Computed values

At the r2SCAN+rVV10 level, a free-standing (010) film of 5 cation layers cut from antipolar orthorhombic (Pbca) Hf0.5Zr0.5O2 (indexed on a 10.0 × 5.2 × 5.1 Å cell, Hf and Zr in alternate planes, bare) (remark: not checked against measurements) shows an effective coordination number in cation layer 1 (counted from the face with the higher vacuum level) of 5.1, an effective coordination number in cation layer 2 (counted from the face with the higher vacuum level) of 6.7, an effective coordination number in cation layer 3 (counted from the face with the higher vacuum level) of 6.8, an effective coordination number in cation layer 4 (counted from the face with the higher vacuum level) of 6.8 and an effective coordination number in cation layer 5 (counted from the face with the higher vacuum level) of 5.1.
At the r2SCAN+rVV10 level, a free-standing (111) film of 5 cation layers cut from non-polar orthorhombic (Pbcn) HfO2 (indexed on a 4.9 × 5.7 × 5.2 Å cell, in-plane lattice relaxed, with areas as cut, bare) (remark: not checked against measurements; the film left that phase as it relaxed, and what it became depends on the search) shows an effective coordination number in cation layer 1 (counted from the surface, mean of both faces) of 5.6, an effective coordination number in cation layer 2 (counted from the surface, mean of both faces) of 6.7 and an effective coordination number in cation layer 3 (counted from the surface, mean of both faces) of 6.7.